DFT results

compound & space group & system & method & remark & result \\
\hline
cubic Y₂O₃ & - & Hf-vacancy pair (Hf_Y–V_O), charge 0, spin 1/2, on the Y site with 6 O at a mean 2.28 Å, about C1 symmetry, nucleus: O with 4 Y at 2.23 to 2.26 Å, 2.24 Å from the atom with the most spin & DD-PBE0 on HSE06 geometries & - & ¹⁷O isotropic hyperfine coupling constant -7.29 MHz; ¹⁷O anisotropic HFCC A_aniso (A∥ = A_iso + 2A_aniso) -2.22 MHz; ¹⁷O C_Q -0.73 MHz; Voronoi spin population of the atom 0.056 electrons \\
the reaction SiHCl3* → SiHCl2* + Cl* on Si-terminated CoSi2(111) precovered with 0.7 iPr-dad per nm² & - & 1.49 nm² cell, iPr-dad: 1,4-diisopropyl-1,4-diazabutadiene & harmonic transition-state theory on r2SCAN+rVV10//rev-vdW-DF2 & the same calculation in rev-vdW-DF2 missed its lab check on clean surfaces' barriers & lg(k_fwd/s⁻¹) at 200 °C 3.8; lg(k_fwd/s⁻¹) at 300 °C 5.2; lg(k_fwd/s⁻¹) at 400 °C 6.2; log10 of the backward rate constant in site⁻¹ s⁻¹ at 300 °C and unit coverages -4.2; base-10 logarithm of the reaction probability per incident gas molecule at 300 °C, if not blocked by the layer -6.6 \\
H₃O⁺-mediated Ge–O bond hydrolysis in Ge(OH)₃–OGe(OH)₃ (GeO₂ cluster model) in aqueous solution & - & no added explicit waters, c(etchant) = 1 mol dm⁻³, via an associative pathway & ωB97M-V/SMD//B3LYP-D4 & this method missed its lab check; with so few waters the separated reactants lie too high, so the etchant seems too reactive & E_el(reactant complex) − E_el(separated reactants) -61.8 kJ mol⁻¹; E_el(TS1) − E_el(separated reactants) for Ge–O bond formation with H transfer -8.3 kJ mol⁻¹; E_elec rel. to isolated reactants (INT, adduct) -44.4 kJ mol⁻¹; E_el(TS2, Ge–O cleavage) − E_el(separated reactants) -16.1 kJ mol⁻¹; electronic energy change from the isolated reactants to the product complex -39.2 kJ mol⁻¹ \\
OH- and H-covered GaAs(110), each outermost Ga bearing one OH and each outermost As one H & - & reaction O-H* + InMe3 → O-InMe2* + CH4 (first ligand exchange), slab model with a 1.35 nm² lateral cell & rev-vdW-DF2//r2SCAN+rVV10 & not checked against measurements & E_ads before reaction (negative = bound) -0.92 eV; energy of reaction between isolated reactants and isolated products -1.58 eV; reaction energy excluding product desorption (separated reactants to adsorbed products) -1.74 eV; desorption energy of the gas-phase product 0.17 eV \\
a-HfO₂/a-SiO₂ capacitor with TiN(001) top and bottom electrodes and an extra 1.7 O atoms per nm² & - & O atom (bonded to 2 Si at 1.61 to 1.65 Å with an angle of 144°; 2.7 Å from the defect's centre; 4.7 Å into the amorphous SiO2 from the electrode's outer plane) at N on O's site (2.1 Å into the amorphous SiO2 from the electrode's outer plane) in a stack & PBEsol ΔSCF on r2SCAN geometries & atoms' shifts narrowly missed their lab check; one small model of the interface; the stack has a lower, rebuilt form & O 1s core-level shift relative to the same atom in the defect-free structure -0.36 eV; initial-state O 1s binding energy shift relative to the same atom in the defect-free structure -0.22 eV; final-state relaxation contribution to the O 1s BE shift vs. the same atom with no defect -0.14 eV \\
V₂AlC & P6₃/mmc, hexagonal & diffusion of interstitial N, along [001], the slowest diffusion direction & r2SCAN + harmonic transition-state theory & not checked against measurements; one saddle of the network is mostly a move of host atoms, with an assumed prefactor; most of the impurity would be trapped at vacancies, so a measured diffusivity would be lower & log10 of the diffusion coefficient in m²/s at 100 °C -58.0; log10 of the diffusion coefficient in m²/s at 400 °C -34.5; log10 of the diffusion coefficient in m²/s at 800 °C -23.7; diffusion E_a (local Arrhenius slope, 400 °C) 3.90 eV; base-10 logarithm of the Arrhenius prefactor for diffusion in m²/s at 400 °C -5.3 \\
wurtzite AlN & - & Hf-Mg pair (Hf_Al–Mg_Al), charge 0, atom: Mg with 4 N at 1.99 to 2.07 Å, part of the defect & r2SCAN ΔSCF & such values missed their lab check, which had only other elements; the frozen core may make Mg's shifts 10 to 20% too large & Mg 2p binding energy minus that of magnesium substituting for aluminum in charge state -1 0.59 eV; Mg 2p initial-state CLS vs. Mg_Al (q = -1) 0.61 eV; final-state contribution to the Mg 2p core-level shift relative to Mg on the Al site in charge state -1 -0.02 eV \\
the reaction HCOOH* → COOH* + H* on Mo(110) precovered with 2.7 CH2CHCH2 per nm² & - & 1.12 nm² cell & r2SCAN+rVV10//rev-vdW-DF2 & the same calculation in rev-vdW-DF2 missed its lab check on clean surfaces' barriers; the barrier may be far too high, as the path may not begin at the reactant's lowest pose & activation barrier relative to the adsorbed reactant 0.36 eV \\
all-amorphous Hf₀.₅Zr₀.₅O₂-on-SiO₂ stack & - & O atom (bonded to 1 Si at 1.65 Å and 2 Hf at 2.09 to 2.58 Å; 3.5 Å from the defect's centre; 0.9 Å into the amorphous SiO2 from the interface) at interstitial H (charge +1; 2.0 Å into the amorphous SiO2 from the interface) in a stack & r2SCAN ΔSCF on HSE06 geometries & atoms' shifts narrowly missed their lab check; one small model of the interface; includes this model's interface dipole; not converged with the cell's size & O 1s core-level shift with respect to the mean binding energy in the interior of a-Hf₀.₅Zr₀.₅O₂ without the defect 1.24 eV \\
layered hexagonal (held flat) Al0.67Sc0.33N with C on 2.08% of the anion sites and O on 2.08% of the anion sites & - & zero external stress, random alloy modelled by one Al₃₂Sc₁₆CN₄₆O SQS & HSE06 on r2SCAN+rVV10 geometries & not checked against measurements & total energy difference with respect to the wurtzite phase 79.3 meV per formula unit \\
monoclinic Ga₂O₃ & - & Li-H pair (Li_Ga–Hᵢ), 4-coordinate Ga site, mean Ga–O bond length 1.84 Å, spin-only moments 2 μB (charge +1) and 1 μB (charge 0) & DFT (r2SCAN) & from an extrapolated curve; such values missed their lab check & structural relaxation energy of the q = +1 state from the atomic positions of the q = 0 state 0.76 eV; S_HR in charge state +1, from the geometry of charge state 0 17 \\
In_4/SiO₂(101) (α-cristobalite, 2.4 OSiMe3 nm⁻², 2.4 OH nm⁻²) & - & lowest-lying isomer found, unreacted with the support & r2SCAN+rVV10 & this method missed its lab check; may include a change of the surface itself; an atom lies within the surface & average binding energy per atom of the supported cluster, free-atom reference (positive = bound) 1.44 eV; ΔE of fission into supported clusters of size 2 and 2 1.85 eV \\